{"compound": "amorphous In-Ga-Zn-O (In:Ga:Zn = 2:1:1)", "system": "O atom (bonded to 3 In and 1 Ga at 1.91 to 2.22 Å), pristine, quenched model 4", "method": "r2SCAN with semicore states", "remark": "such values missed their lab check; a learned potential made the glass", "¹⁷O quadrupolar coupling constant C_Q [MHz]": 3.67}
{"compound": "amorphous In-Ga-Zn-O (In:Ga:Zn = 1:1:4)", "system": "O atom (bonded to 1 In and 3 Zn; 3.06 Å from the defect) at an O vacancy holding one H (charge -1; as H on metal; the missing O was bonded to 4 Zn; nearest metals Zn at 1.5 Å, Zn at 1.7 Å, In at 2.1 Å, Zn at 2.7 Å and Zn at 3.3 Å)", "method": "DFT-r2SCAN", "remark": "such values missed their lab check; a learned potential made the glass; it may ionize in a larger cell; metals trap two of the electrons, and in HSE06 such forms are almost never as stable as charge +1", "¹⁷O quadrupolar coupling constant C_Q [MHz]": 2.88, "quadrupolar asymmetry": 0.45}
{"compound": "a-InGaO (In:Ga = 1:5)", "system": "O atom (bonded to 3 Ga at 1.82 to 1.97 Å) (the higher in coupling of 2 such), pristine, quenched model 2", "method": "LAK on r2SCAN geometries", "remark": "such values missed their lab check; a learned potential made the glass", "¹⁷O quadrupolar coupling constant C_Q [MHz]": 5.33}
{"compound": "a-InGaZnO₄ model prepared by cooling at 3 K/ps", "system": "O atom (bonded to 1 In, 1 Ga and 2 Zn; 3.43 Å from the defect) at interstitial H (charge -1; as a hydroxyl; nearest metals Ga at 2.5 Å, Zn at 2.5 Å, In at 2.6 Å, In at 2.6 Å and Zn at 3.3 Å)", "method": "LAK on r2SCAN geometries", "remark": "such values missed their lab check; a learned potential made the glass; it may ionize in a larger cell; metals trap two of the electrons, and in HSE06 such forms are almost never as stable as charge +1", "¹⁷O quadrupolar coupling constant C_Q [MHz]": -2.99}
{"compound": "a-InZnO (In:Zn = 1:1)", "system": "O atom (bonded to 3 In and 1 Zn at 2.04 to 2.22 Å), pristine, quenched model 3", "method": "r2SCAN with semicore states", "remark": "such values missed their lab check; a learned potential made the glass", "¹⁷O quadrupolar coupling constant C_Q [MHz]": -2.03}
{"compound": "a-InGaO (In:Ga = 2:1)", "system": "O atom (bonded to 2 In and 1 Ga; to 3 In and 1 Ga without the defect; 3.95 Å from the defect) at an O vacancy holding one H (charge -1; as H on metal; the missing O was bonded to 2 In and 1 Ga; nearest metals In at 1.4 Å, In at 1.9 Å, Ga at 2.2 Å, In at 3.4 Å and In at 3.4 Å)", "method": "DFT-r2SCAN", "remark": "such values missed their lab check; a learned potential made the glass; metals trap two of the electrons, and in HSE06 such forms are almost never as stable as charge +1; the sign means little, as η is near 1", "¹⁷O quadrupolar coupling constant C_Q [MHz]": -2.39, "quadrupolar asymmetry": 0.97}
{"compound": "a-InZnO (In:Zn = 1:3)", "system": "O atom (bonded to 2 In and 2 Zn at 2.00 to 2.29 Å), pristine, quenched model 3", "method": "DFT-r2SCAN", "remark": "such values missed their lab check; a learned potential made the glass", "¹⁷O quadrupolar coupling constant C_Q [MHz]": 1.78, "quadrupolar asymmetry": 0.37}
{"compound": "a-InZnO (In:Zn = 1:5)", "system": "O atom (bonded to 2 In and 3 Zn; 3.76 Å from the defect) at interstitial H (charge +1; as a hydroxyl; nearest metals Zn at 2.4 Å, Zn at 2.5 Å, Zn at 2.5 Å, Zn at 2.6 Å and Zn at 2.7 Å)", "method": "HSE06 on r2SCAN geometries", "remark": "such values missed their lab check; a learned potential made the glass; includes a lasting rearrangement of the glass", "¹⁷O quadrupolar coupling constant C_Q [MHz]": -1.56}
{"compound": "amorphous In-Ga-Zn-O (In:Ga:Zn = 4:2:3)", "system": "O atom (bonded to 1 In, 1 Ga and 1 Zn; 3.95 Å from the defect) at an O vacancy (charge 0; the missing O was bonded to 3 In and 1 Zn; nearest metals Zn at 1.8 Å, In at 2.1 Å, In at 2.6 Å, In at 2.7 Å and Ga at 3.1 Å)", "method": "HSE06 on r2SCAN geometries", "remark": "such values missed their lab check; a learned potential made the glass", "¹⁷O quadrupolar coupling constant C_Q [MHz]": 4.62}
{"compound": "amorphous In-Ga-Zn oxide (In:Ga:Zn = 3:1:1)", "system": "O atom (bonded to 4 In; 3.68 Å from the defect) at interstitial H (charge -1; as a hydroxyl; nearest metals In at 2.7 Å, In at 2.8 Å, In at 2.9 Å, Ga at 2.9 Å and Zn at 3.1 Å)", "method": "DFT-r2SCAN", "remark": "such values missed their lab check; a learned potential made the glass; it may ionize in a larger cell; metals trap two of the electrons, and in HSE06 such forms are almost never as stable as charge +1; includes a lasting rearrangement of the glass", "¹⁷O quadrupolar coupling constant C_Q [MHz]": 2.83, "quadrupolar asymmetry": 0.02}
{"compound": "amorphous In-Ga-Zn-O (In:Ga:Zn = 4:1:1)", "system": "O atom (bonded to 3 In and 1 Ga; 3.12 Å from the defect) at interstitial H (charge -1; as a hydroxyl; nearest metals In at 2.3 Å, Zn at 2.4 Å, In at 2.5 Å, Zn at 2.5 Å and In at 2.7 Å)", "method": "LAK on r2SCAN geometries", "remark": "such values missed their lab check; a learned potential made the glass; it may ionize in a larger cell; metals trap two of the electrons, and in HSE06 such forms are almost never as stable as charge +1", "¹⁷O quadrupolar coupling constant C_Q [MHz]": -3.24}
{"compound": "amorphous Ga₂O₃", "system": "O atom (bonded to 3 Ga; 2.67 Å from the defect) at an O vacancy holding one H (charge -1; as H on metal; the missing O was bonded to 3 Ga; nearest metals Ga at 1.7 Å, Ga at 1.9 Å, Ga at 2.2 Å, Ga at 2.7 Å and Ga at 3.2 Å)", "method": "DFT-r2SCAN", "remark": "such values missed their lab check; a learned potential made the glass; metals trap two of the electrons, and in HSE06 such forms are almost never as stable as charge +1", "¹⁷O quadrupolar coupling constant C_Q [MHz]": 3.97, "quadrupolar asymmetry": 0.47}
{"compound": "amorphous In-Ga oxide (In:Ga = 3:1)", "system": "O atom (bonded to 4 In at 2.12 to 2.39 Å), defect-free, quenched sample 2", "method": "LAK on r2SCAN geometries", "remark": "such values missed their lab check; a learned potential made the glass", "¹⁷O quadrupolar coupling constant C_Q [MHz]": 2.96}
{"compound": "amorphous In-Ga oxide (In:Ga = 1:1)", "system": "O atom (bonded to 2 In and 2 Ga; 3.86 Å from the defect) at interstitial H (charge +1; as a hydroxyl; nearest metals In at 2.6 Å, In at 2.7 Å, In at 2.7 Å, In at 3.0 Å and Ga at 3.0 Å)", "method": "LAK on r2SCAN geometries", "remark": "such values missed their lab check; a learned potential made the glass; includes a lasting rearrangement of the glass", "¹⁷O quadrupolar coupling constant C_Q [MHz]": -2.08}
{"compound": "amorphous In-Ga-Zn oxide (In:Ga:Zn = 2:3:1)", "system": "O atom (bonded to 1 In and 2 Ga; 2.57 Å from the defect) at an O vacancy (charge +2; the missing O was bonded to 1 In and 2 Ga; nearest metals In at 2.1 Å, Ga at 2.3 Å, Ga at 2.5 Å, Ga at 2.6 Å and Ga at 3.5 Å)", "method": "HSE06 on r2SCAN geometries", "remark": "such values missed their lab check; a learned potential made the glass", "¹⁷O quadrupolar coupling constant C_Q [MHz]": 4.52}
{"compound": "a-GaZnO (Ga:Zn = 1:5)", "system": "O atom (of a hydroxyl; neighbours Ga at 1.92 Å (which has 4 O), Zn at 2.01 Å (4 O); H at 0.985 Å; 0.99 Å from the defect) at interstitial H (charge -1; as a hydroxyl; nearest metals Ga at 2.4 Å, Zn at 2.5 Å, Zn at 2.5 Å, Zn at 2.6 Å and Zn at 3.0 Å)", "method": "LAK on r2SCAN geometries", "remark": "such values missed their lab check; a learned potential made the glass; it may ionize in a larger cell; metals trap two of the electrons, and in HSE06 such forms are almost never as stable as charge +1; includes a lasting rearrangement of the glass", "¹⁷O quadrupolar coupling constant C_Q [MHz]": -5.33, "quadrupolar asymmetry": 0.58}
{"compound": "amorphous In-Ga-Zn oxide (In:Ga:Zn = 1:3:2)", "system": "O atom (bonded to 1 In, 1 Ga and 1 Zn; 2.86 Å from the defect) at interstitial H (charge +1; as a hydroxyl; nearest metals Zn at 2.4 Å, Zn at 2.5 Å, In at 2.6 Å, Ga at 2.6 Å and In at 2.7 Å)", "method": "LAK on r2SCAN geometries", "remark": "such values missed their lab check; a learned potential made the glass", "¹⁷O quadrupolar coupling constant C_Q [MHz]": 5.00}
{"compound": "amorphous In-Ga-Zn-O (In:Ga:Zn = 1:3:6)", "system": "O atom (bonded to 1 Ga and 3 Zn; 3.05 Å from the defect) at an O vacancy (charge +2; the missing O was bonded to 4 Zn; nearest metals Zn at 2.2 Å, Zn at 2.3 Å, Zn at 2.5 Å, Zn at 2.6 Å and Zn at 2.7 Å)", "method": "LAK on r2SCAN geometries", "remark": "such values missed their lab check; a learned potential made the glass", "¹⁷O quadrupolar coupling constant C_Q [MHz]": 3.47}
{"compound": "amorphous In-Ga-Zn-O (In:Ga:Zn = 3:1:2)", "system": "O atom (bonded to 2 In, 1 Ga and 1 Zn; 3.68 Å from the defect) at interstitial H (charge +1; as a hydroxyl; nearest metals In at 2.6 Å, In at 2.6 Å, In at 2.7 Å, Ga at 2.8 Å and Ga at 2.9 Å)", "method": "DFT-r2SCAN", "remark": "such values missed their lab check; a learned potential made the glass", "¹⁷O quadrupolar coupling constant C_Q [MHz]": 2.63, "quadrupolar asymmetry": 0.30}
{"compound": "amorphous In-Ga-Zn-O (In:Ga:Zn = 1:2:1)", "system": "O atom (bonded to 2 In and 2 Ga at 1.98 to 2.26 Å), pristine, quenched model 1", "method": "LAK on r2SCAN geometries", "remark": "such values missed their lab check; a learned potential made the glass", "¹⁷O quadrupolar coupling constant C_Q [MHz]": -2.37}
{"compound": "amorphous In-Ga-Zn-O (In:Ga:Zn = 1:4:1)", "system": "O atom (bonded to 2 Ga and 1 Zn; 3.46 Å from the defect) at an O vacancy holding two H (charge 0; as two H on metals; the missing O was bonded to 3 Ga; nearest metals Ga at 1.8 Å, Ga at 2.0 Å, Ga at 2.4 Å, Ga at 2.8 Å and Zn at 3.2 Å)", "method": "LAK on r2SCAN geometries", "remark": "such values missed their lab check; a learned potential made the glass", "¹⁷O quadrupolar coupling constant C_Q [MHz]": 4.64}
{"compound": "a-InZnO (In:Zn = 5:1)", "system": "O atom (bonded to 4 In at 2.08 to 2.27 Å), pristine, quenched model 2", "method": "r2SCAN with semicore states", "remark": "such values missed their lab check; a learned potential made the glass", "¹⁷O quadrupolar coupling constant C_Q [MHz]": 2.39}
{"compound": "amorphous In-Ga-Zn-O (In:Ga:Zn = 10:1:1)", "system": "O atom (bonded to 4 In; 3.39 Å from the defect) (the lower in coupling of 2 such) at an O vacancy (charge 0; the missing O was bonded to 3 In; nearest metals In at 1.7 Å, In at 2.1 Å, In at 2.1 Å, In at 3.1 Å and In at 3.6 Å)", "method": "HSE06 on r2SCAN geometries", "remark": "such values missed their lab check; a learned potential made the glass", "¹⁷O quadrupolar coupling constant C_Q [MHz]": -2.82}
{"compound": "amorphous In-Ga-Zn-O (In:Ga:Zn = 3:2:1)", "system": "O atom (bonded to 2 Ga; 3.74 Å from the defect) at an O vacancy holding two H (charge +2; as one H on metal and a hydroxyl; the missing O was bonded to 2 In, 1 Ga and 1 Zn; nearest metals Ga at 1.9 Å, Zn at 2.4 Å, In at 2.7 Å, In at 3.0 Å and In at 3.7 Å)", "method": "DFT-r2SCAN", "remark": "such values missed their lab check; a learned potential made the glass", "¹⁷O quadrupolar coupling constant C_Q [MHz]": 5.34, "quadrupolar asymmetry": 0.14}
{"compound": "amorphous In-Ga-Zn-O (In:Ga:Zn = 2:1:2)", "system": "O atom (bonded to 3 In; 3.25 Å from the defect) at an O vacancy (charge 0; the missing O was bonded to 2 In, 1 Ga and 1 Zn; nearest metals Zn at 1.5 Å, In at 1.9 Å, Ga at 2.5 Å, In at 2.6 Å and Zn at 3.1 Å)", "method": "DFT-r2SCAN", "remark": "such values missed their lab check; a learned potential made the glass", "¹⁷O quadrupolar coupling constant C_Q [MHz]": 5.07, "quadrupolar asymmetry": 0.18}
{"compound": "a-GaZnO (Ga:Zn = 1:2)", "system": "O atom (bonded to 1 Ga and 3 Zn; to 1 Ga and 2 Zn without the defect; 3.02 Å from the defect) at an O vacancy (charge 0; the missing O was bonded to 4 Zn; nearest metals Zn at 1.5 Å, Zn at 1.5 Å, Zn at 1.8 Å, Ga at 2.9 Å and Zn at 3.0 Å)", "method": "DFT-r2SCAN", "remark": "such values missed their lab check; a learned potential made the glass", "¹⁷O quadrupolar coupling constant C_Q [MHz]": 2.11, "quadrupolar asymmetry": 0.49}
{"compound": "amorphous In-Ga-Zn oxide (In:Ga:Zn = 5:1:3)", "system": "O atom (bonded to 2 In and 2 Zn; 3.19 Å from the defect) at an O vacancy holding two H (charge 0; as two H on metals; the missing O was bonded to 3 In and 1 Ga; nearest metals Ga at 1.9 Å, In at 2.3 Å, In at 2.3 Å, In at 2.4 Å and In at 3.5 Å)", "method": "HSE06 on r2SCAN geometries", "remark": "such values missed their lab check; a learned potential made the glass", "¹⁷O quadrupolar coupling constant C_Q [MHz]": -3.10}
{"compound": "amorphous In-Ga-Zn-O (In:Ga:Zn = 1:1:2)", "system": "O atom (bonded to 3 Zn; to 4 Zn without the defect; 3.40 Å from the defect) at interstitial H (charge +1; as a hydroxyl; nearest metals Zn at 2.2 Å, Zn at 2.4 Å, Zn at 2.5 Å, Ga at 2.5 Å and In at 2.7 Å)", "method": "DFT-r2SCAN", "remark": "such values missed their lab check; a learned potential made the glass", "¹⁷O quadrupolar coupling constant C_Q [MHz]": 3.00, "quadrupolar asymmetry": 0.81}
{"compound": "amorphous In2O3", "system": "O atom (bonded to 4 In; 3.68 Å from the defect) at interstitial H (charge +1; as a hydroxyl; nearest metals In at 2.9 Å, In at 2.9 Å, In at 2.9 Å, In at 3.1 Å and In at 3.1 Å)", "method": "HSE06 on r2SCAN geometries", "remark": "such values missed their lab check; a learned potential made the glass", "¹⁷O quadrupolar coupling constant C_Q [MHz]": -3.02}